Computed values

rev-vdW-DF2 with spin-orbit coupling run on AbA BcB CaC van der Waals homostructure of 3 MoSe2 layers, sites lettered from the bottom, anions in capitals, doped by two symmetric gates, carriers at 300 K, atoms held fixed, steps are vacuum above minus below, each extrapolated to the plane midway between the outermost atoms (remark: the same calculation in r2SCAN+rVV10 missed its lab check) finished: potential step at an electron density of 3×10¹³ cm⁻² = -41.5 mV
r2SCAN+rVV10 run on wurtzite AlN with Zn on 4.17% of the cation sites and Ge on 4.17% of the cation sites, stress-free, one quasi-random Al44Zn2Ge2N48 cell finished: volume per cation site = 20.91 Å³, lattice constant ratio (c/a) = 1.606, average internal cell parameter u, in units of c = 0.3809